| formula | symmetry | system | method | result |
|---|---|---|---|---|
| hexagonal Bi$_{2}$RuSc$_{6}$ | No. 189 | neutral Bi vacancy (V$_{Bi}$), 27-atom cell | r²SCAN | electronic DOS in a window of about ±0.4 eV centered on the Fermi energy 0.951 states/eV per atom |
| tetragonal Cu$_{2}$GeLaSi | No. 107 | As on the Si site (As$_{Si}$), 1 in 5 | r²SCAN | energy of substitution -0.5 eV |